The recoil ejection of SiCl from the surface of H-terminated Si₀.₅Ge₀.₅(100)-(2×1) (one H per dimer atom) after addition of 0.8 HCl per nm² (collective outward surface-normal recoil of 8.763 eV on SiCl, 1 Si-Si and 2 Si-Ge substrate bonds, Si 1.93 Å below the highest atom, 1.22 nm² cell, 0 K, one trajectory) was studied in r2SCAN molecular dynamics, where its upward displacement of the SiCl after 118.64 fs equals 3.53 angstrom, its upward displacement of the SiCl after 147.24 fs equals 4.00 angstrom and its upward displacement of the SiCl after 182.44 fs equals 4.53 angstrom.